DFT results

quartz (SiO<sub>2</sub>) (P3<sub>2</sub>21, #154), H–Ga defect pair (H<sub>i</sub>–Ga<sub>Si</sub>) by HSE06 → binding energy (E<sub>F</sub> at the VBM, isolated defects minus complex) 0.57 eV, binding energy (E<sub>F</sub> at midgap, isolated defects minus complex) 1.89 eV, binding energy (E<sub>F</sub> at the CBM, isolated defects minus complex) -0.94 eV, binding energy (neutral pair from neutral constituents, isolated defects minus complex) 6.08 eV
AgIn2AsTe2 (I-4m2), (116) surface, ending in AgIn2AsTe2 over AgIn2AsTe2 by r2SCAN+rVV10 → surface energy per unit area 0.5 J m⁻²
fluorite CaF<sub>2</sub>, calcium divacancy (V<sub>Ca</sub>–V<sub>Ca</sub>) by r²SCAN (remark: the host may rearrange around v_Ca–v_Ca(0); the host may rearrange around v_Ca–v_Ca(-1)) → transition level ε(0/-) measured from the VBM 0.44 eV
SrCaSeS (R3m), (10-17) surface, ending in half a plane of Ca over S, from the bulk band edges by HSE06 → electron affinity 1.7 eV
AlMnNd3S7(10-10) surface (P63), terminated by a half-occupied layer of Mn, with 2 S beneath by r²SCAN (remark: 4f levels left out) → energy of the lowest unoccupied surface state below the CBM 0.13 eV, directionally averaged tensile surface stress -0.2 N/m
ordered ZnGe<sub>0.5</sub>Si<sub>0.5</sub>P<sub>2</sub> (I-4, #82), As incorporated on the Si sublattice (As<sub>Si</sub>), growth conditions giving the lowest defect formation energy by r2SCAN with HSE06 band edges → formation energy (charge +1, Fermi level at VBM) 0.15 eV, formation energy (charge 0, Fermi level at VBM) 1.54 eV, formation energy (charge -1, Fermi level at VBM) 3.34 eV
Al<sub>7</sub>BN<sub>8</sub>(010) slab (Cm, #8), outermost layer Al<sub>3</sub>BN<sub>4</sub>, subsurface N, from the bulk band edges by HSE06 → electron affinity 1.7 eV
AgBi<sub>2</sub>InS<sub>5</sub> (Cmc2<sub>1</sub>, #36), Pb incorporated on the Bi sublattice (Pb<sub>Bi</sub>), 4a site at (0, 0.35, 0.28) by r2SCAN with HSE06 band edges (remark: further charges may be stable) → transition level ε(+/-) measured from the VBM 0.02 eV, transition level ε(+/-) measured down from the CBM 1.84 eV
Y<sub>6</sub>SeO<sub>12</sub> (R-3, #148), interstitial O (O<sub>i</sub>), assuming phase equilibrium with the bulk decomposition products by r2SCAN with HSE06 band edges → formation energy (charge +1, Fermi level at VBM) 1.22 eV, formation energy (charge 0, Fermi level at VBM) 2.17 eV, formation energy (charge -1, Fermi level at VBM) 4.46 eV, formation energy (charge -2, Fermi level at VBM) 6.48 eV
Ga<sub>0.036</sub>B<sub>0.964</sub>As (F-43m, #216), statistically disordered mixed crystal by r²SCAN → energy of mixing 27.7 meV/atom, regular-solution coefficient of the mixing energy 1.584 eV per shared site, density ρ 5.22 g/cc, deviation from Vegard's law, (V − V<sub>Vegard</sub>)/V<sub>Vegard</sub> 0.1 %
wolframite-type GaTaO<sub>4</sub>, interstitial O (O<sub>i</sub>) by HSE06 → transition level ε(2+/+) measured from the VBM 0.93 eV, transition level ε(2+/+) measured down from the CBM 4.26 eV, transition level ε(+/0) measured from the VBM 1.22 eV, transition level ε(+/0) measured down from the CBM 3.97 eV, transition level ε(0/2-) measured from the VBM 3.11 eV, transition level ε(0/2-) measured down from the CBM 2.07 eV
V<sub>2</sub>Ru<sub>3</sub>Zn(001) slab (P4/mmm, #123), outermost layer Zn, subsurface Ru by r²SCAN → E<sub>vac</sub> − E<sub>F</sub> 3.6 eV
Ba<sub>3</sub>Ga<sub>4</sub>O<sub>9</sub>(001) slab (P-1, #2), outermost layer Ga, subsurface 3 O, Ba and BaGaO by r²SCAN → theoretical band gap energy at the crystal face 3.11 eV
SrV<sub>3</sub>O<sub>7</sub> (Pmmn, #59), neutral vanadium vacancy (Vac<sub>V</sub>), V-rich growth, Wyckoff site 2b at x = 0.25, y = 0.75, z = 0.41 by r2SCAN+U → defect formation energy 6.4 eV
C (Fd-3m, #227), substitutional Pt (Pt<sub>C</sub>) by DD-RSH-CAM → transition level ε(2+/+) measured from the VBM 1.44 eV, transition level ε(2+/+) measured down from the CBM 4.14 eV, transition level ε(+/0) measured from the VBM 2.68 eV, transition level ε(+/0) measured down from the CBM 2.89 eV, transition level ε(0/-) measured from the VBM 4.15 eV, transition level ε(0/-) measured down from the CBM 1.42 eV
Si, C–As defect pair (C<sub>Si</sub>–As<sub>Si</sub>) by HSE06 → transition level ε(+/0) measured from the VBM 0.66 eV, transition level ε(+/0) measured down from the CBM 0.48 eV, transition level ε(0/-) measured from the VBM 0.90 eV, transition level ε(0/-) measured down from the CBM 0.24 eV
KPt<sub>2</sub>S<sub>3</sub> (R-3m, #166), As incorporated on the S sublattice (As<sub>S</sub>) by r2SCAN with HSE06 band edges → zero-phonon transition energy for hole capture by the q = -1 defect 1.08 eV, E<sub>rel</sub> (h⁺ capture at q = -1) 0.26 eV, average phonon energy for hole capture in charge state -1 19 meV, S (Huang–Rhys, lower bound) for h⁺ capture at q = -1 13.6, classical hole capture barrier from the configuration coordinate diagram (initial charge -1) 0.64 eV, luminescence peak if a centre of charge -1 captures a hole radiatively 0.82 eV
diamond-cubic Ge (Fd-3m), Ga on Ge's site next to N on Ge's site by r²SCAN → binding energy (Ga<sub>Ge</sub>′ + N<sub>Ge</sub><sup>•</sup> -> (Ga<sub>Ge</sub>-N<sub>Ge</sub>)<sup>×</sup>, isolated defects minus complex) 0.82 eV
IrTe<sub>6</sub>Br<sub>3</sub> (R-3c, #167), S incorporated on the Br sublattice (S<sub>Br</sub>), assuming phase equilibrium with the bulk decomposition products by r2SCAN+rVV10 with HSE06 band edges (remark: further charges may be stable) → formation energy (charge +1, Fermi level at VBM) 1.01 eV, formation energy (charge 0, Fermi level at VBM) 0.89 eV, formation energy (charge -1, Fermi level at VBM) 1.45 eV
trigonal YOF, O-on-F antisite (O<sub>F</sub>) by r2SCAN with HSE06 band edges → number of unpaired electrons (q = +2) 1, number of unpaired electrons (q = +1) 0.00, number of unpaired electrons (q = -1) 0.00
Ca<sub>3</sub>Al<sub>2</sub>O<sub>6</sub> (I4/mmm, #139), O vacancy (V<sub>O</sub>), 8g site at (0, 0.5, 0.08) by r2SCAN with HSE06 band edges → PL band width W(300 K) for hole capture by the +1 state 0.81 eV
SrZr(PO<sub>4</sub>)<sub>2</sub>(011) slab (P-1, #2), outermost layer O (out of 3 O), subsurface 2 O (out of 3 O) and O, from the bulk band edges by HSE06 → electron affinity 3.0 eV
Sr<sub>3</sub>Ta<sub>6</sub>Si<sub>4</sub>O<sub>26</sub> (P-62m, #189), N incorporated on the O sublattice (N<sub>O</sub>), 3g site at (0.71, 0, 0.5) by r2SCAN with HSE06 band edges (remark: further charges may be stable) → transition level ε(3+/2+) measured from the VBM 1.42 eV, transition level ε(3+/2+) measured down from the CBM 3.29 eV, transition level ε(2+/+) measured from the VBM 1.74 eV, transition level ε(2+/+) measured down from the CBM 2.97 eV, transition level ε(+/-) measured from the VBM 2.05 eV, transition level ε(+/-) measured down from the CBM 2.66 eV
spinel In₂O₄Zn, Tb dopant on an In site, under the most favorable growth conditions for the defect by r2SCAN with HSE06 band edges → formation energy (charge 0, Fermi level at VBM) 0.76 eV
bismuthinite (Bi2S3) (Pnma), interstitial S, in the growth that favours it most by r2SCAN+rVV10 with HSE06 band edges → formation energy (charge -2, Fermi level at VBM) 4.41 eV
Cu<sub>2</sub>CdSnTe<sub>3</sub>Se (I-42m, #121), statistically disordered mixed crystal by r2SCAN+rVV10 → energy of mixing 9.2 meV/atom, regular-solution coefficient of the mixing energy 0.098 eV per shared site, density ρ 6.02 g/cc, deviation from Vegard's law, (V − V<sub>Vegard</sub>)/V<sub>Vegard</sub> 0.0 %
minrecordite (CaZn(CO<sub>3</sub>)<sub>2</sub>), (10-14) slab, outermost layer O, subsurface O and C, from the bulk band edges by r²SCAN → ionization potential 6.8 eV
2-MnP4 (P-1), Mn vacancy, in the growth that favours it most by r2SCAN with HSE06 band edges (remark: further charges may be stable) → defect formation energy at mid-gap 1.88 eV
ordered AgGaTe<sub>0.5</sub>Se<sub>1.5</sub> (C2, #5), small electron polaron by r2SCAN+rVV10 (remark: no self-trapped carrier was found) → E<sub>ST</sub> 0.00 eV
Ba<sub>3</sub>CdTa<sub>2</sub>O<sub>9</sub> (P-3m1, #164), N incorporated on the O sublattice (N<sub>O</sub>), Wyckoff 3e, x = 0.5, y = 0, z = 0 by HSE06 (remark: further charges may be stable) → transition level ε(3+/2+) measured from the VBM 1.18 eV, transition level ε(3+/2+) measured down from the CBM 3.92 eV, transition level ε(2+/-) measured from the VBM 1.89 eV, transition level ε(2+/-) measured down from the CBM 3.20 eV
Ni5Si (Cmmm), (001) surface, ending in 3 Ni over Ni2Si and, on the other side, ending in Ni2Si over 3 Ni by r²SCAN → surface energy γ̄ (mean of top and bottom surfaces) 2.47 J m⁻², azimuthally averaged mean surface stress (tensile > 0) 2.4 N/m
CaCdSn<sub>2</sub>Se<sub>4</sub> (P2/m, #10), Li incorporated on the Cd sublattice (Li<sub>Cd</sub>), growth conditions giving the lowest defect formation energy by r2SCAN+rVV10 with HSE06 band edges (remark: Its formation energy is below zero at every Fermi level, so either the crystal takes up this defect in bulk, or a competing phase that would limit it isn't listed) → formation energy (charge 0, Fermi level at VBM) -0.17 eV, formation energy (charge -1, Fermi level at VBM) -0.17 eV